Within r²SCAN+rVV10, La6CBi2N (Fm-3m, No. 225) is found to have a N(EF) including spin-orbit coupling of 0.74 per eV per atom. Rb3K2NpS6 (C2/m, No. 12) was studied in r2SCAN, where its bandgap (r2SCAN, SOC not included) equals 0.60 eV.